r²SCAN+SOC run on Rh6Zn5B (010) surface in Immm, orthorhombic, film thickness 8.9 Å (remark: doubtful: it includes the strain energy of another functional's geometry) finished: surface energy = 1.93 J/m2
DFT (LDA) run on Ag8In3 in C2/m, (110) surface, 11.2 Å film (remark: doubtful: it includes the strain energy of another functional's geometry) finished: surface energy = 1.14 J/m2
DFT-HSE06 run on Y2C electride in R-3m, (11-20) surface, 5.3 Å film (remark: doubtful: it includes the strain energy of another functional's geometry) finished: surface energy = 1.50 J/m2
r²SCAN+rVV10 run on MgScIrNi (110) surface in F-43m, cubic, film thickness 11.0 Å finished: surface energy = 1.92 J/m2